DFT results

## Bi2Cu2Se5 in P3m1, ISPIN = 1
r2SCAN+rVV10 results
atomic volume: 25.1 Å³/atom